Crystal & Symmetry & Theory & Bulk modulus B under hydrostatic conditions [GPa] \\
\hline
CaMgMn$_{2}$O$_{4}$ & Pmn2$_{1}$ & r2SCAN, under hydrostatic pressure & 110 \\
ZnBeS$_{2}$ & I$\bar{4}$2d & r2SCAN, under hydrostatic pressure & 87 \\
Cs3VTe4 & Pnma & r2SCAN+rVV10, under hydrostatic pressure & 14 \\
RbBaTiTaO$_{6}$ & R3m & r2SCAN, under hydrostatic pressure & 114 \\
VFe$_{9}$Co$_{2}$Si$_{4}$ & Cmmm & r2SCAN, under hydrostatic pressure & 180 \\